Within DFT-r2SCAN, Co3Ir in Immm, #71 is found to have a crystallographic density Dx of 12.60 g/cc, an average nearest-neighbor distance of 2.455 angstrom, a unit-cell parameter a of 2.854 angstrom, a cell parameter along the b axis of 4.147 angstrom, a lattice constant c of 8.221 angstrom and a mean first-shell distance ⟨R⟩ for the Co site of 2.633 angstrom.
Within DFT-r2SCAN, NaCuMnSe2 in Cm, #8 ((001) in-plane biaxial strain of -0.8%) is found to have a magnetic moment of 0.0 μB/atom.
Within DFT-PBEsol, IrMn in P4/mmm, #123 ((001) in-plane biaxial strain of +1.5%) is found to have a mean density of states in a window of roughly ±0.4 eV centred on EF of 0.992 states/eV per atom, a largest single-site spin moment (m_max) of 2.185 μB, a mL (most magnetic element) of 0.067 μB, a strain energy of 6.961 meV atom⁻¹ and a ⟨σ∥⟩ (tension positive) of 5.558 GPa.
Within PET-OMat-S (machine-learned potential), TaNb2Al12 in Cm, #8 is found to have a GH of 34.42 GPa, a Young's modulus (Voigt–Reuss–Hill average) of 92.49 GPa, a VRH Poisson's ratio of 0.344, a longitudinal sound speed in the polycrystalline material of 5.680 km s⁻¹, a shear sound speed (polycrystalline) of 2.773 km s⁻¹ and a ΘD (elastic) of 360.1 K.
Within HISS, C7H4Cl2O in P21 (+3% biaxial strain in the (001) plane) is found to have a calculated energy band gap of 4.3 eV.
Within DFT-r2SCAN, W2MnPd9 in P4/mmm, #123 is found to have a magnetic moment of 0.6 μB/atom.
BaSrMgGa2Bi4 in Cm, #8 was studied in DFT-PBEsol, where its formation energy per atom equals -0.5 eV atom⁻¹.
Within DFT-PBEsol, ordered MgS0.25Se0.75 in Amm2, #38 is found to have a conduction-band effective mass of 0.20 m₀.